Compound; Symmetry; Functional; Remark; Formation energy [eV per atom]; experimental value
Hf2ZrTiS4Se4; P1; r²SCAN+rVV10; -; -1.64; -
PtLaAl; P4/nmm, No. 129; MS-PBEl; doubtful: it includes the strain energy of another functional's geometry; -1.06; -
Au2CaSr3Sb2; P-4m2, No. 115; DFT-LDA; -; -0.97; -
gallium arsenate; Cmmm, No. 65; GGA-PBEsol; -; -1.57; GaAsO4 (P3121): formation enthalpy -240.6 kcal/mol, or -1.739 eV/atom (298 K)
ZnPd2Mg2; Immm, No. 71; r2SCAN meta-GGA; -; -0.55; -
PbSnSeTe; R-3m; rev-vdW-DF2; -; -0.44; -
SnCuZr6; Pm-3, No. 200; PET-OMat-S (machine-learned potential); -; -0.19; -
In2LiAgSe4; I-4, No. 82; rev-vdW-DF2; -; -0.61; -
Al3In2P5; Imm2, No. 44; r2SCAN meta-GGA; -; -0.59; -
Al4NPAs2; P-42m, No. 111; DFT-LDA; -; -0.63; -
Hf5Zr3O4; Cm; SevenNet-0 (machine-learned potential); -; -1.74; -
magnesium silicon arsenide; Pna2_1, No. 33; DFT-LDA; -; -0.30; -
La2InCuSi2; P-6m2; vdW-DF3-opt2; -; -0.54; -
TiW2Mo2C5; P3m1; HSE06 hybrid DFT; doubtful: it includes the strain energy of another functional's geometry; -0.20; -
MoNaLiSe4; I-4, No. 82; GGA-PBEsol; -; -0.54; -
Al4Re3MnY2C2; Fmmm, No. 69; HSE06 hybrid DFT; doubtful: it includes the strain energy of another functional's geometry; -0.29; -
aluminum thiophosphate; I-4, No. 82; r2SCAN meta-GGA; -; -0.71; -
AlCsH2; Cmcm, No. 63; LAK; doubtful: it includes the strain energy of another functional's geometry; -0.30; -
CuMg2Pt3; P-3m1, No. 164; GGA-PBEsol; -; -0.38; -
NbSi; Cmcm, No. 63; WC; doubtful: it includes the strain energy of another functional's geometry; -0.63; -
rutile tin dioxide; P4_2/mnm, No. 136; SCAN+rVV10; -; -1.94; formation enthalpy -580 kJ/mol (rutile)
GaSc4As5; Imm2, No. 44; r2SCAN meta-GGA; -; -0.94; -
Al2GaInSbAs3; Cm, No. 8; GGA-PBEsol; -; -0.26; -
InZr2N; R3m, No. 160; DFT-LDA; doubtful: it includes the strain energy of another functional's geometry; -1.32; -
MoWTaTi; Cmm2, No. 35; GGA-PBEsol; -; -0.06; -
Al3PdY3Si2; P-62m, No. 189; MS-PBEl; -; -0.83; -
CuHf2H2; I4/mmm, No. 139; r2SCAN meta-GGA; -; -0.36; -
RbK2Cl3; P-3m1; mBEEF; -; -2.26; -
Ga4BAs5; R3m, No. 160; optB88-vdW; doubtful: it includes the strain energy of another functional's geometry; -0.14; -
GaAlAg2S4; I-4, No. 82; r²SCAN+D3(BJ)-ATM; -; -0.82; -
ZnMg4S2TeSe2; Cm, No. 8; BEEF-vdW; -; -1.15; -
Bi4Sb2Se3; P-3m1; PET-MAD-S 1.6+D3(BJ) (machine-learned potential); -; -0.17; -